Simulation summary

- adsorbate-free Co(0001), surface Co atom (bonded to 9 Co, and to P of the adsorbate; level with the adsorbate-free surface's top heavy atom; one of 3 alike) beside reacted PCl3 (split into P (on Co) and 3 × Cl (on Co)), surface coverage 1.19 nm⁻²: r2SCAN ΔSCF on r2SCAN+rVV10 geometries (remark: its lab check passed, but had no case like this; other products may be lower; about the mean of a spin-split line) Co 2p3/2 binding energy shift relative to the substrate peak -0.07 eV, initial-state term of ΔEB(Co 2p3/2) relative to the substrate line -0.04 eV, Co 2p3/2 XPS shift due to final-state effects, measured from the substrate's own peak -0.03 eV